Computed values

the reaction PtCl2(CO)2* → PtCl2(CO)* + CO* on Si-terminated PtSi(011) (axes b < a < c) precovered with 17.7 Pt per nm² (lateral cell area: 1.58 nm²) was studied in rev-vdW-DF2 (remark: this method missed its lab check on clean surfaces' barriers; the surface itself rearranges), where its energy of the transition state relative to the gas-phase reactant equals -2.69 eV.
an unsupported (0001) nanosheet of 7 cation layers taken from the wurtzite polymorph of GaN (P6_3mc) (2×2 cell, 3 OH⁻ on the positive face and 3 H⁺ on the negative face, 1 Al substituting Ga per 35 Å² cell, dopants in the middle layers) was studied in r2SCAN on r2SCAN+rVV10 geometries (remark: not checked against measurements), where its solution energy (taking up wurtzite AlN and giving off wurtzite GaN) equals 0.029 eV per Al.
Au on Si's site next to Ge on Si's site in diamond cubic Si [Fd-3m] (charge +1, spin 1, about Cs symmetry, nucleus: Ge with 3 Si at 2.39 to 2.40 Å and 1 Au at 2.57 Å, part of the defect, 2.57 Å from the atom with the most spin) was studied in r2SCAN on HSE06 geometries (remark: the ground state is unsure), where its net spin on the atom (in its Voronoi cell) equals 0.034 electrons.
Si on Hf's site next to W on Hf's site in monoclinic HfO2 [P21/c] (net spin 2 μB at charge -2 and 1 μB at charge -3, in a metastable form at charge -2) was studied in DD-r2SCAN (remark: the pair isn't bound at some charges), where its transition level above valence band (-2/-3) equals 5.95 eV and its transition level below conduction band (-2/-3) equals 0.63 eV.
Cleavage on the (111) plane of cubic CuBe [Pm3̄m] (complementary Cu- and Be-terminated surfaces, initial interplanar distance 0.77 Å at the cleavage plane) was studied in r²SCAN (remark: not checked against measurements), where its relaxed work of separation (both faces together, in the 1×1 cell) equals 4.54 J/m², its rigid work of separation (both faces together, unrelaxed) equals 5.01 J/m², its peak traction (in rigid separation) equals 28.8 GPa, its opening at the peak traction equals 0.6 Å and its rigid work of separation per broken bond equals 0.32 eV.
Within r²SCAN, an In atom (bonded to 7 O; to 6 O without the defect; 3.15 Å from the defect) at an O vacancy with one H 3.0 Å away (charge +1; as H on metal; the missing O was bonded to 2 In and 2 Ga; the metals nearest to the vacant site are In at 2.2 Å, Ga at 2.4 Å, Ga at 2.4 Å, In at 2.8 Å and Ga at 3.4 Å) in amorphous In-Ga oxide (In:Ga = 1:1) (remark: such values missed their lab check, which had only other elements; a learned potential made the glass) is found to have a quadrupole coupling C_Q of ¹¹⁵In of -229 MHz and a field-gradient asymmetry η of 0.54.
Within HSE, a Ga vacancy near the interface of pseudomorphic In0.5Ga0.5As on InP(001) (8.1 Å into the In0.5Ga0.5As from interface 1, at a site bonded to 4 As) (remark: one site in one model; this method missed its lab check) is found to have an isotropic As-75 hyperfine coupling of the atom with the most spin (charge state -2) of 315.0 MHz.
Within HSE06 ΔSCF on r2SCAN geometries, Sn on Ga's site next to Zn on Ga's site in wurtzite GaN [P63mc] (charge 0, atom: Sn with 4 N at 2.02 to 2.05 Å, part of the defect) (remark: such values missed their lab check, which had only other elements) is found to have a core-level Sn 3d binding-energy shift (relative to Sn on Ga's site at charge +1) of -0.50 eV.
Nitrogen substituting for oxygen in HZO (HfZrO₄) [Pc] (Hf2Zr2-coordinated O site (⟨d⟩ 2.19 Å), then after e⁻ capture a Hf2Zr2-coordinated O site (⟨d⟩ 2.19 Å), net magnetization 0 μB at charge +5, 1 μB at charge +4, charge +4 in a metastable form) was studied in r²SCAN (remark: it has rearranged away from the named sites; one charge is never the lowest (negative U); an unsure charge correction; a lower structure may be missing), where its mass-weighted displacement ΔQ between the charge states (+5/+4) equals 9.09 amu^½ Å and its largest displacement of an atom between the charge states (+5/+4) equals 1.22 Å.
Within r2SCAN+rVV10, polar orthorhombic (Pca21) ZrO2 ((011) film at -1% biaxial strain, uniform polarization reversal with the polar and spacer layers swapping roles) (remark: not checked against measurements) is found to have a switching barrier of 40.5 meV per formula unit, a spontaneous polarization (half the charge switched along c) of 55.9 μC/cm² and a spontaneous polarization (normal to the film) of 39.9 μC/cm².
Argon hopping between interstitial positions in orthorhombic iridium monosilicide (IrSi) [Pnma] (Ar replacing and ejecting Si, along [010], the fastest direction, Ar pressure 1 bar, assuming the solution stays dilute and no compound forms) was studied in r2SCAN + harmonic transition-state theory (remark: not checked against measurements; the small cell strains the interstitial, raising its energy; the small cell strains the saddle, raising its energy; one saddle of the network is mostly a move of host atoms, with an assumed prefactor; a lower path may have been missed), where its log10 of the permeability in atoms/(m s) (100 °C) equals -126.7, its log10 of the permeability in atoms/(m s) (400 °C) equals -63.7 and its log10 of the permeability in atoms/(m s) (800 °C) equals -34.5.
Within HSE, an O vacancy (charge +1; the missing O was bonded to 1 Ga and 2 Zn; nearest metals Ga at 1.8 Å, Zn at 2.0 Å, Zn at 2.3 Å, Ga at 3.2 Å and Ga at 3.5 Å) in amorphous In-Ga-Zn oxide (In:Ga:Zn = 1:4:1) (remark: not checked against measurements; a learned potential made the glass) is found to have an energy relative to the mean of the two neighbouring charge states (positive if this form is never stable) of 1.02 eV.
The reaction Si-H + HBr → Si-Br + H2 of one molecule with one Si-H bond in hydrogenated amorphous silicon carbonitride (SiCN:H) with 21% H (modelled as Si46N32C26H28) (at one 1.49 Å bond picked as typical, with the attacked Si bonded to 1 H, 1 N and 2 C, and the leaving H to 1 Si) was studied in transition-state theory on r2SCAN+rVV10 (remark: not checked against measurements; the glass is a bond-switching model; this glass's gap and easiest reactions may be those of defects; no tunnelling or back reaction), where its log10 of the rate constant in s⁻¹ (once the molecule is beside the bond, 400 °C) equals 10.5, its log10 of the rate per bond in s⁻¹ (in equilibrium with the gas at 1 bar, 400 °C) equals -7.8, its log10 of the rate constant in s⁻¹ (once the molecule is beside the bond, 900 °C) equals 11.5 and its log10 of the rate per bond in s⁻¹ (in equilibrium with the gas at 1 bar, 900 °C) equals -2.1.
Within r²SCAN, cleavage through a sheet of interstitial H in the (10-10) plane of hexagonal silicon nitride (Si₃N₄) [P6₃/m] (β-Si₃N₄ type, H coverage of the cleavage plane 9.06 atoms/nm² (2 per primitive 1×1 cell), neutral supercell, cleavage between atomic layers 1.24 Å apart, Si termination on both faces) (remark: the guest affects this cut only indirectly; on a k-mesh that may miss the band edges) is found to have a calculated band gap (at a rigid opening of 0.25 Å) of 4.34 eV, a calculated band gap (at a rigid opening of 0.45 Å) of 3.72 eV, a calculated band gap (at a rigid opening of 0.65 Å) of 2.55 eV, a calculated band gap (at a rigid opening of 0.9 Å) of 1.30 eV, a calculated band gap (at a rigid opening of 1.4 Å) of 0.00 eV and a calculated band gap (at a rigid opening of 2.2 Å) of 0.00 eV.
Within RPBE//rev-vdW-DF2, the surface dissociation step Ru(OH)* + * → RuO* + H* on Al/Ru-terminated RuAl(110) (remark: this method puts whole depositions too far uphill) is found to have a reaction energy (each species adsorbed separately) of -0.01 eV.
The Ru-N pair (Ru on Cu's site and interstitial N) in tetragonal copper dialuminide (CuAl₂) [I4/mcm] (θ phase, supercell of 96 sites, pair separation 3.84 Å, 1 common host neighbour, N coordinated by 4 Al) was studied in r²SCAN (remark: not checked against measurements), where its binding energy (positive if they attract) equals 0.090 eV.
Within DFT-LDA, Ag-doped tetragonal (P42/nmc) Hf₀.₅Zr₀.₅O₂ with Ag on 6.25% of cation sites and compensating vacancies on 4.69% of O sites (0 GPa, Hf₁₅Zr₁₅Ag₂O₆₁ quasirandom supercell, single configuration) (remark: the same calculation in r2SCAN+rVV10 missed its lab check; the tetragonal cell is distorted, and is tetragonal only on average) is found to have an energy relative to the polar Pca21 phase of -22.3 meV per formula unit.
Vacancy-mediated migration of gold in hexagonal rhenium (Re) [P6₃/mmc] (Re-site substitutional–vacancy pair, vacancy also on the Re site) was studied in r²SCAN, where its Bader charge of Au (at the transition state) equals -0.72 e, its magnetic moment of Au (at the transition state) equals 0 μB, its relaxation volume (at the transition state) equals -1.5 Å³ and its shortest Au-Re distance (at the transition state) equals 2.76 Å.
Within DD-RSH-CAM, lithium substituting for gallium in cubic GaAl₃P₄ [P4̄3m] (ordered phase of the alloy) is found to have a distance from the Li atom to its nearest neighbour, P (charge -2) of 2.39 Å and a displacement of the Li atom from the lattice site (charge -2) of 0.01 Å.
An O atom (bonded to 2 In, 1 Ga and 1 Zn at 1.86 to 2.54 Å) in a-In–Ga–Zn–O with cation ratio In:Ga:Zn = 4:1:1 (pristine, quenched model 7) was studied in r2SCAN with semicore states (remark: such values missed their lab check; a learned potential made the glass), where its quadrupole coupling C_Q of ¹⁷O equals 3.04 MHz.
a single interstitial Mg atom in a-ZrO₂ (εF = Eg/2, referenced to the VBM) was studied in r²SCAN (remark: not checked against measurements; a learned potential made the glass), where its most stable charge state equals 2 e.
Interstitial fluorine in monoclinic IGZO (InGaZnO₄) [P2/m] (Ga and Zn ordered in rows, charge +2, spin 3/2, about Cs symmetry, nucleus: In with 6 O at 2.14 to 2.25 Å, 7.38 Å from the atom with the most spin, mean of 2 alike) was studied in HSE (remark: the isotropic part lacks core polarization), where its isotropic ¹¹⁵In hyperfine coupling a equals -4.24 MHz and its axial ¹¹⁵In hyperfine coupling b (A∥ = a + 2b) equals 0.07 MHz.
An ordered monolayer of the silanetriol C10H7F17O3Si (O-H* + R-Si(OH)3 → O-Si(OH)2R* + H2O, R = 1H,1H,2H,2H-perfluorodecyl) on 4H-SiC(0001):OH, with a 1:1 ratio of OH to top-layer Si atoms (packing density 2.44 molecules/nm², 1 per supercell) was studied in rev-vdW-DF2 (remark: this kind of calculation missed its lab check; on the hexagonally stacked one of this polytype's two terraces; such changes were mostly too negative; the silanes aren't cross-linked; the uncoated slab has two close forms, which differ in work function), where its change in work function on coating (the step in the vacuum level, with no band bending) equals 0.29 eV.
A Ga atom (neighbours O at 1.83, 1.87 and 1.96 Å; H at 1.53 Å; nearest metal In at 3.04 Å; 1.53 Å from the defect) at an O vacancy holding two H (charge 0; as two H on metals; the missing O was bonded to 2 In and 2 Ga; nearest metals Ga at 1.8 Å, In at 2.3 Å, Ga at 2.5 Å, In at 2.6 Å and Ga at 3.5 Å) in In-Ga-O in the amorphous phase (In:Ga at. ratio 3:1) was studied in r2SCAN ΔSCF (remark: not checked against measurements; a learned potential made the glass), where its core-level Ga 2p binding-energy shift (relative to its element's mean in the defect-free film) equals -0.34 eV.